First-principles data

HgCs2O2 in I4/mmm; r²SCAN+rVV10; zz component of the Hg electric-field-gradient tensor in its principal axis system -81.8 ×10²¹ V/m²; EFG asymmetry parameter η at the Hg site 0.00
AuLa2 in Cmc21; r2SCAN meta-GGA; zz component of the Au electric-field-gradient tensor in its principal axis system 18.4 ×10²¹ V/m²; EFG asymmetry parameter η at the Au site 0.53; modulus of the gold nuclear quadrupole coupling e²Qq/h 243 MHz; highest nuclear quadrupole resonance frequency of gold 127 MHz
ZnIrTi in P-3m1; r2SCAN meta-GGA; zz component of the Ir electric-field-gradient tensor in its principal axis system 5.26 ×10²¹ V/m²; EFG asymmetry parameter η at the Ir site 0.00
ZnLa2BaO5 in I4/mcm, antisite Ba on the La sublattice (Ba_La), optimal growth conditions for forming the defect; r²SCAN with HSE06 band edges (remark: further charges may be stable); energy of formation for net charge 0 with the electron chemical potential at the VBM 1.20 eV; energy of formation for net charge -1 with the electron chemical potential at the VBM 1.83 eV
CuAu-I ordered GaInAs2, interstitial Ga (Ga_i); HSE06 hybrid DFT (remark: further charges may be stable); (3+/2+) defect level above the top of the valence band 0.02 eV; (3+/2+) defect level below the bottom of the conduction band 0.68 eV; (2+/1+) defect level above the top of the valence band 0.08 eV; (2+/1+) defect level below the bottom of the conduction band 0.62 eV; (1+/0) defect level above the top of the valence band 0.70 eV; (1+/0) defect level below the bottom of the conduction band 0.00 eV
RbAuSe2 in P4/mbm; r²SCAN+rVV10; modulus of the gold nuclear quadrupole coupling e²Qq/h 280 MHz; highest nuclear quadrupole resonance frequency of gold 144 MHz
Cd2EuI6 in R-3m; r²SCAN+U; Curie temperature (Tc) 7.5 K; magnetic transition temperature from mean-field theory (MFT) 16 K; paramagnetic Curie–Weiss temperature 16 K; bandwidth of spin-wave excitations 1.8 meV
Mg2AuAl3 in P63/mmc; r2SCAN meta-GGA; modulus of the gold nuclear quadrupole coupling e²Qq/h 197 MHz; highest nuclear quadrupole resonance frequency of gold 98.7 MHz